Simulation summary

With DFT-r2SCAN, we obtain for an In atom (bonded to 5 O; 3.89 Å from the defect) at an O vacancy holding one H (charge +1; as H on metal; the missing O was bonded to 1 Ga and 2 Zn; nearest metals Ga at 1.7 Å, Zn at 2.0 Å, Ga at 3.0 Å, Zn at 3.1 Å and Ga at 3.7 Å) in amorphous InGaZnO$_4$ with a low mass density of 5.53 g cm⁻³ (remark: not checked against measurements; a learned potential made the glass; without the cell's charged background, about 0.2 eV higher per unit of positive charge; with the core hole its sign may differ) an initial-state In 1s binding-energy shift (relative to its element's mean in the defect-free film) of 0.39 eV and an initial-state In 1s binding-energy shift (relative to the same atom without the defect) of 0.06 eV.